Computed values

Calculations on the etch step (*Ge)2(*GeH)Ge(OH) + HCl(g) → (*Ge)2GeCl(OH) + *GeH2 (HCl breaking the Ge-Ge dimer bond) on Ge(100)-(2×1), with one OH and one H on each dimer, and every OH on the same side of the row (at the Ge that starts bonded to O at 1.80, Ge at 2.44, Ge at 2.45 and Ge at 2.51 Å, whose 2.51 Å bond breaks, 1.28 nm² cell) with r2SCAN+rVV10 yield a new Ge-Cl bond length in the product of 2.20 Å and a new Ge-H bond length in the product of 1.52 Å.